[r2SCAN meta-GGA] added Pt atom in a-Ru50Zr50, largest interstitial voids as initial sites, relaxed, arithmetic mean over sites (remark: a learned potential made the glass): Pt Bader charge at the local minimum = -1.71 e, Bader volume of Pt at its equilibrium site = 24.6 Å^3, magnetic moment of Pt at rest (not at a saddle point) = 0 Bohr magnetons, distance from Pt to its nearest neighbor at rest = 2.67 angstrom